{"compound": "LaFeCoAsN", "space_group": "Cmc21", "method": "optPBE-vdW", "remark": "doubtful: it includes the strain energy of another functional's geometry", "mixing energy relative to LaCo2AsN and LaFe2AsN in the Cmcm structure [meV/atom]": 7.187}